Calculated properties

r2SCAN run on yttrium aluminum carbide (YAl3C3) (P6_3/mmc) finished: shear modulus of elasticity = 146 GPa, elastic modulus (E) = 340 GPa
r2SCAN run on Sc-Ag-In compound ScAgIn2 (P4/mmm) finished: shear modulus of elasticity = 38 GPa, elastic modulus (E) = 97 GPa
r2SCAN run on Ag2FeSiS4 (Pmn21) finished: shear modulus of elasticity = 18 GPa, elastic modulus (E) = 51 GPa
r2SCAN run on calcium yttrium aluminum oxide (Ca2Y2Al4O11) (Cm) finished: shear modulus of elasticity = 98 GPa, elastic modulus (E) = 246 GPa
r2SCAN run on Y-Cd-In compound Y6CdIn5 (Immm) finished: shear modulus of elasticity = 28 GPa, elastic modulus (E) = 72 GPa
r2SCAN run on hafnium niobium carbide (HfNb2C2) (R-3m) finished: shear modulus of elasticity = 139 GPa, elastic modulus (E) = 349 GPa
r2SCAN run on holmium manganese aluminum carbide (HoMn2Al2C) (P4/mmm) finished: shear modulus of elasticity = 102 GPa, elastic modulus (E) = 246 GPa
r2SCAN run on Zr-Ag compound Zr3Ag4 (I4/mmm) finished: shear modulus of elasticity = 48 GPa, elastic modulus (E) = 127 GPa